crystal; symmetry; functional; remark; mixing enthalpy with respect to P2/c YTaO4 and P2/c YNbO4 [meV per atom]
Y2TaNbO8; P2; PBE; doubtful: it includes the strain energy of another functional's geometry; 0.411